Computed values

VN [P-6m2], dissolved Zr, rich limits set by the pure elements or spontaneous vacancies, ignoring other compounds; PBEsol on r²SCAN geometries (remark: the same calculation in r2SCAN missed its lab check; this route is in doubt); activation energy for V-vacancy-mediated diffusion at equilibrium under V-rich conditions, referenced to the most stable site: 6.80 eV; equilibrium activation energy Q for diffusion via V vacancies in the N-rich limit, measured from its lowest-energy site: 4.04 eV